TiSi [Cmmm], (010) surface, 10.2 Å film by GGA-PBEsol -> near-Fermi-level density of states (DOS, window half-width ≈ 0.2 eV) 0.711 states/eV per atom
CrB-type ZrSi, (010)-oriented surface, 9.9 Å film by GGA-PBEsol -> near-Fermi-level density of states (DOS, window half-width ≈ 0.2 eV) 0.916 states/eV per atom
trigonal ZrHfCN [P3m1] by GGA-PBEsol -> near-Fermi-level density of states (DOS, window half-width ≈ 0.2 eV) 0.314 states/eV per atom, average electron speed at the Fermi level 5.122 10⁵ m/s
CoFe2, thin film exposing the (010) face, about 8 Å thick ({110} on the underlying cubic axes), with Al for the outermost Fe by GGA-PBEsol -> near-Fermi-level density of states (DOS, window half-width ≈ 0.2 eV) 0.791 states/eV per atom, electron spin polarization in an energy window around E_F -32.94 %, largest local magnetic moment (spin contribution) 2.296 Bohr magnetons